First-principles data

crystal & symmetry & case & theory & remark & ²⁹Si Fermi contact term [MHz] & A$_{dip}$(²⁹Si) (A∥ = A$_{iso}$ + 2A_dip) [MHz] \\
\hline
c-Si & - & hydrogen interstitial next to the iron interstitial (H$_{\mathrm{i}}$–Fe$_{\mathrm{i}}$), charge +1, spin 1, about Cs symmetry, nucleus: Si with 4 Si at 2.34 to 2.53 Å and 1 Fe at 2.35 Å, 2.35 Å from the atom with the most spin & PBEsol on HSE06 geometries & rough, as it's sensitive to the k-mesh; the isotropic part lacks core polarization & 8.74 & -1.67 \\
4H-CSi & P6$_3$mc & fluorine interstitial next to an oxygen substitutional on carbon (F$_{\mathrm{i}}$–O$_{\mathrm{C}}$), 4H polytype, charge 0, spin 1/2, on the quasi-cubic site of C, about Cs symmetry, nucleus: Si with 4 C at 1.88 to 1.89 Å, 5.0 Å from the atom with the most spin, mean of 2 alike & DD-PBE0 on HSE06 geometries & the isotropic part lacks core polarization & -23.4 & -0.76 \\